Calculated properties

* La3GaO [P4/mmm, tetragonal]: MACE-MPA-0 (machine-learned potential) (remark: doubtful: it relaxed to a cell whose proportions differ from the given one's by over 8%) GH 21.79 GPa, E_VRH 58.24 GPa, elastic constant C11 84.20 GPa, elastic constant C12 40.44 GPa, elastic constant C13 52.84 GPa, elastic constant C33 72.69 GPa